{"compound": "AgNb3", "space_group": "Cmmm", "method": "DFT-r2SCAN", "mean Bader basin volume (Nb) [Å³]": 17.4, "mean Bader basin volume (Ag) [Å³]": 18.9}
{"compound": "ZrMnF6", "space_group": "R-3", "method": "DFT-HSE06", "calculated least direct gap [eV]": 5.94}
{"compound": "C18H9Cl3N6O3", "space_group": "P-1", "method": "r²SCAN+rVV10", "energy of formation [eV/atom]": -0.06}
{"compound": "Al3AgY", "space_group": "I4mm", "method": "DFT-r2SCAN", "electrons per atom (filled shells, Y 4d)": 2.2, "band centre from the Fermi level (filled shells, Y 4d) [eV]": -2.15, "electrons per atom (filled shells, Ag 4d)": 9.7, "band centre from the Fermi level (filled shells, Ag 4d) [eV]": -6.07, "electrons per atom (filled shells, Al 3p)": 2.3, "band centre from the Fermi level (filled shells, Al 3p) [eV]": -3.32}
{"compound": "SnPd6Y2", "space_group": "P-3m1", "method": "DFT-r2SCAN", "elastic constant (C11) [GPa]": 191, "elastic constant (C12) [GPa]": 93.0, "elastic constant (C13) [GPa]": 104, "elastic constant (C33) [GPa]": 158, "elastic constant (C44) [GPa]": 7.8, "elastic constant (C14) [GPa]": 8.2}
{"compound": "Np2ScBa3O9", "space_group": "Cm", "method": "DFT-r2SCAN", "volume [Å³/atom]": 16.0}
{"compound": "PuK4O5", "space_group": "P-1", "method": "DFT-r2SCAN", "magnetisation [T]": 0.13}
{"compound": "Rb3BiSb2O6", "space_group": "P-3m1", "method": "r²SCAN + SOC", "valence spin splitting [meV]": 0.00, "valence spin splitting coefficient α [eV Å]": 0.00, "conduction spin splitting [meV]": 0.00, "conduction spin splitting coefficient α [eV Å]": 0.00}